First-principles data

At the r2SCAN level, H interstitial in amorphous In-Ga-Zn-O (In:Ga:Zn = 2:1:3) (mean over O sites bonded to 2 In + 1 Ga + 1 Zn) (remark: a learned potential made the glass; not checked against measurements) shows a relative energy with respect to the average oxygen site, charge +1 of 0.15 eV.
At the r2SCAN level, O-site vacancy in amorphous quaternary In–Ga–Zn–O, In:Ga:Zn = 4:2:3 (mean over O sites bonded to 1 In + 2 Zn) (remark: a learned potential made the glass; not checked against measurements) shows a relative energy with respect to the average oxygen site, charge +2 of -0.25 eV.
At the r2SCAN level, oxygen vacancy in amorphous InGaZnO₄ (mean over O sites bonded to 3 In + 1 Ga) (remark: a learned potential made the glass; not checked against measurements) shows a relative energy with respect to the average oxygen site, charge +2 of -0.04 eV.
According to r2SCAN, H interstitial in amorphous In-Ga-Zn-O (In:Ga:Zn = 1:3:2) (mean over O sites bonded to 3 Ga) (remark: a learned potential made the glass; not checked against measurements) has a relative energy with respect to the average oxygen site, charge +1 of 0.16 eV.
According to r2SCAN, O-site vacancy in amorphous quaternary In–Ga–Zn–O, In:Ga:Zn = 2:1:2 (mean over O sites bonded to 1 In + 1 Ga + 1 Zn) (remark: a learned potential made the glass; not checked against measurements) has a relative energy with respect to the average oxygen site, charge +2 of 0.08 eV.
At the r2SCAN level, an O vacancy in amorphous In-Ga-Zn oxide (In:Ga:Zn = 4:1:1) (mean over O sites bonded to 2 In + 1 Ga) (remark: a learned potential made the glass; not checked against measurements) shows a relative energy with respect to the average oxygen site, charge +2 of 0.04 eV.
At the r2SCAN level, H interstitial in amorphous In-Ga-Zn-O (In:Ga:Zn = 1:4:1) (mean over O sites bonded to 2 In + 1 Ga + 1 Zn) (remark: a learned potential made the glass; not checked against measurements) shows a relative energy with respect to the average oxygen site, charge +1 of -0.01 eV.
At the r2SCAN level, O-site vacancy in amorphous quaternary In–Ga–Zn–O, In:Ga:Zn = 1:1:2 (mean over O sites bonded to 1 In + 1 Ga + 1 Zn) (remark: a learned potential made the glass; not checked against measurements) shows a relative energy with respect to the average oxygen site, charge +2 of 0.01 eV.